Computed values

amorphous Ta2O5 with 4.7 OH per nm², carrying the product of O-H* + Mo(C6H6)2 → O-Mo(C6H6)(C6H6·H)*, reaction Mo(C6H6)(C6H6·H)* + H2 → Mo(C6H6·H)(H2)* + C6H6 (with the co-reactant's H-H bond parted), 1.27 nm² cell / optB88-vdW//r2SCAN+rVV10 (remark: not checked against measurements; a lower path may exist; from a constrained structure, not a true saddle; one patch of a glass that a learned potential made; the slab has a lower form) / transition-state energy relative to the adsorbed state: 1.01 eV / ΔETS (vs. separated reactants): 0.91 eV
Si(100)-(2×1):H with one H per dimer atom, reaction Ru(acac)2(CO)2 → RuC12H14O6* (in which the surface's Si-Si bond parts; Ru(acac)2(CO)2 = bis(acetylacetonato)dicarbonylruthenium), 2.36 nm² periodic slab model / optB88-vdW//r2SCAN+rVV10 (remark: r2SCAN+rVV10 missed its lab check on barriers) / transition-state energy relative to the adsorbed state: 2.15 eV / ΔETS (vs. separated reactants): 1.38 eV